DFT results

LaScTe3 (Pnma, no. 62)
functional: r2SCAN+rVV10
pressure coefficient of the band gap dE_g/dP: -32.4 meV/GPa
calculated derivative of the band gap with respect to ln V: 1.60 eV
calculated aV (lowest direct gap): 1.60 eV
bulk modulus of elasticity: 49.3 GPa

K2CdZr(C2O4)4·8H2O (I-4)
functional: r2SCAN+rVV10
pressure coefficient of the band gap dE_g/dP: -14.2 meV/GPa
calculated derivative of the band gap with respect to ln V: 0.48 eV
calculated aV (lowest direct gap): 0.48 eV
bulk modulus of elasticity: 34.1 GPa

Sr2CaSe3 (P-3m1, no. 164)
functional: r2SCAN+rVV10
pressure coefficient of the band gap dE_g/dP: -45.2 meV/GPa
calculated derivative of the band gap with respect to ln V: 2.21 eV
calculated aV (lowest direct gap): 1.70 eV
bulk modulus of elasticity: 48.9 GPa

Sr4BiNTe (I4mm, no. 107)
functional: r2SCAN+rVV10
pressure coefficient of the band gap dE_g/dP: -53.1 meV/GPa
calculated derivative of the band gap with respect to ln V: 2.22 eV
calculated aV (lowest direct gap): 2.72 eV
bulk modulus of elasticity: 41.8 GPa

CuZn(SO4)2 (P21/c, no. 14)
functional: r2SCAN
pressure coefficient of the band gap dE_g/dP: -6.8 meV/GPa
calculated derivative of the band gap with respect to ln V: 0.43 eV
calculated aV (lowest direct gap): 0.19 eV
slope of ln(magnetic moment) vs. ln(volume): -0.03
bulk modulus of elasticity: 63.9 GPa

CaAl2C2 (P-3m1, no. 164)
functional: r2SCAN
pressure coefficient of the band gap dE_g/dP: 3.0 meV/GPa
calculated derivative of the band gap with respect to ln V: -0.40 eV
calculated aV (lowest direct gap): -1.15 eV
bulk modulus of elasticity: 132 GPa

α-HoSF
functional: r2SCAN
remark: 4f levels left out
pressure coefficient of the band gap dE_g/dP: -25.2 meV/GPa
calculated derivative of the band gap with respect to ln V: 3.03 eV
calculated aV (lowest direct gap): 3.03 eV
bulk modulus of elasticity: 120 GPa

AgSbO(SeO3)2 (Cmcm)
functional: r2SCAN+rVV10
pressure coefficient of the band gap dE_g/dP: 3.9 meV/GPa
calculated derivative of the band gap with respect to ln V: -0.19 eV
calculated aV (lowest direct gap): -0.19 eV
bulk modulus of elasticity: 48.7 GPa